First-principles data

FeSi2 (iron disilicide) [Cmce] by BLYP => vL 7.90 km s⁻¹, S-wave velocity VS 4.78 km s⁻¹, Debye characteristic temperature 668 K [measured: Debye temperature = 618 K (β, powder, 300 to 850 K, from temperature dependence of Mössbauer absorption area, Mössbauer f-factor)]